{"formula": "SrCrF6", "sg": "P312", "case": "on the lattice of SrMoF6", "xc": "r2SCAN meta-GGA", "magnetic moment [μB per atom]": 0.2}
{"formula": "CsMg4PAs2", "sg": "P4/mmm", "xc": "r2SCAN+D3(BJ)", "formation energy from the elements [eV/atom]": -0.8}
{"formula": "Zr2RuSi2", "sg": "P4/mbm, #127", "xc": "WC", "electronic density of states near the Fermi level (within about 0.2 eV) [states/eV per atom]": 0.368}
{"formula": "CaHfPt2Al", "sg": "I-4m2, #119", "xc": "HSE06 hybrid DFT", "remark": "doubtful: it includes the strain energy of another functional's geometry", "formation energy from the elements [eV/atom]": -1.0}
{"formula": "In2GaAl3Sb6", "sg": "P3m1, #156", "xc": "GGA-PBEsol", "formation energy from the elements [eV/atom]": -0.1}
{"formula": "MgZn4S4Te", "sg": "R3m", "xc": "r2SCAN meta-GGA", "a [Å]": 3.956, "c-axis lattice parameter [Å]": 48.46, "crystal density [g cm⁻³]": 4.108, "mean nearest-neighbor separation [Å]": 2.375}
{"formula": "orthorhombic zinc germanium nitride", "case": "+2% uniaxial strain along [100]", "xc": "r2SCAN meta-GGA", "static k value": 10}
{"formula": "CuSn4", "sg": "Ccce, #68", "case": "-1% uniaxial strain along [010]", "xc": "r2SCAN meta-GGA", "theoretical E_g [eV]": 0.0}
{"formula": "RbScGeCl6", "sg": "P312", "case": "-2.25% biaxial strain in the (10-10) plane, other dimensions held", "xc": "HSE06 hybrid DFT", "remark": "without LO-TO splitting", "maximum zone-center phonon frequency (no LO-TO splitting) [cm^-1]": 313}
{"formula": "ordered Sn0.4Ge0.6Se0.2Te0.8", "sg": "R3m, #160", "xc": "rVV10", "lowest zone-centre optic mode frequency (negative when imaginary) [cm^-1]": 31.08}
{"formula": "SnB2TiS6", "sg": "R-3, #148", "xc": "GGA-PBEsol", "remark": "without LO-TO splitting", "maximum zone-center phonon frequency (no LO-TO splitting) [cm^-1]": 814}
{"formula": "BaSr2CoSi2O8", "sg": "P-3m1, #164", "xc": "MACE-MPA-0 (machine-learned potential)", "bulk modulus B [GPa]": 98}
{"formula": "MgGa2SnN4", "sg": "Pmm2", "xc": "HSE12", "theoretical lowest direct bandgap [eV]": 2.085}
{"formula": "Ba2NF", "sg": "R-3m", "case": "at 6 GPa", "xc": "r2SCAN meta-GGA", "remark": "doubtful", "mean electronic dielectric constant ε_∞": 5.062, "n_avg (long-wavelength limit, mean over directions)": 2.250}
{"formula": "NaNCO", "sg": "Cmcm, #63", "xc": "r2SCAN+D4", "volume per atom [Å³ per atom]": 14}
{"formula": "AgBSe2", "sg": "I-42d, #122", "xc": "HSE06 hybrid DFT", "volume per atom [Å³ per atom]": 19}
{"formula": "Mn2RhIn", "sg": "F-43m", "xc": "HSE06 hybrid DFT", "remark": "not the ground state", "theoretical E_g [eV]": 0.0}
{"formula": "In2NP", "sg": "P3m1, #156", "case": "+1.5% biaxial strain in the (0001) plane, other dimensions held", "xc": "GGA-PBEsol", "remark": "without LO-TO splitting", "maximum zone-center phonon frequency (no LO-TO splitting) [cm^-1]": 514}
{"formula": "BaAg2Te2", "sg": "P-3m1, #164", "xc": "GGA-PBEsol", "lowest zone-centre optic mode frequency (negative when imaginary) [cm^-1]": 30.00}
{"formula": "HfNbCN", "sg": "P-6m2", "xc": "GGA-PBEsol", "elastic constant C33 [GPa]": 589.0, "elastic constant C44 [GPa]": 128.7, "ν_VRH": 0.259, "longitudinal sound velocity v_l (polycrystalline) [km/s]": 6.813, "aggregate shear-wave velocity V_S [km/s]": 3.886, "θ_D^el [K]": 573.9}
{"formula": "beta-cobalt pyroarsenate", "sg": "C2/m, #12", "case": "at 15 GPa", "xc": "HISS", "remark": "doubtful: the cells may be in different spin or electronic states, so their differences needn't come from the stated change", "theoretical E_g [eV]": 5.2}
{"formula": "TlIn4I2Br3", "sg": "Imm2, #44", "xc": "HSE06 hybrid DFT", "volume per atom [Å³ per atom]": 40}
{"formula": "WRe2S5Te", "sg": "P3m1", "xc": "r2SCAN+rVV10", "remark": "doubtful", "magnetic moment [μB per atom]": 0.1}
{"formula": "FeAsS4", "sg": "C2/m, #12", "xc": "r2SCAN+rVV10", "remark": "not the ground state", "mean Fe-site bond distance (CN = 6) [Å]": 2.283}
{"formula": "ordered CoNiAs0.25P0.75", "sg": "I4mm, #107", "case": "at 2.5 GPa", "xc": "r2SCAN meta-GGA", "lowest zone-centre optic mode frequency (negative when imaginary) [cm^-1]": 45.89}
{"formula": "1T-hafnium diselenide", "case": "+4.5% shear strain between [1-100] and [0001]", "xc": "HSE06+D3", "remark": "without LO-TO splitting", "maximum zone-center phonon frequency (no LO-TO splitting) [cm^-1]": 228}
{"formula": "BiSbTe5", "sg": "Cm, #8", "case": "-3% uniaxial strain along [010], other dimensions held", "xc": "DD-r2SCANH", "theoretical lowest direct bandgap [eV]": 0.902}
{"formula": "Ga2AlBP4", "sg": "P3m1, #156", "case": "+3% biaxial strain in the (10-10) plane", "xc": "DSH", "theoretical lowest direct bandgap [eV]": 1.286}
{"formula": "L12 TiCo3", "sg": "Pm-3m, #221", "case": "-1.2% biaxial strain in the (110) plane", "xc": "DFT-LDA", "remark": "doubtful: the cells may be in different spin or electronic states, so their differences needn't come from the stated change", "electronic density of states near the Fermi level (within about 0.2 eV) [states/eV per atom]": 1.452, "average electron speed at the Fermi level [10⁵ m/s]": 2.286, "spin polarization ratio near the Fermi energy [%]": -14.88}
{"formula": "Ba2Bi2O5", "sg": "P21/c, #14", "xc": "r2SCAN+D4", "static k value": 40}
{"formula": "LaPtGa3", "sg": "I4mm, #107", "xc": "r2SCAN+SOC", "formation energy from the elements [eV/atom]": -0.9}
{"formula": "Ti3Si5C8", "sg": "P3m1, #156", "xc": "HISS", "theoretical lowest direct bandgap [eV]": 1.730}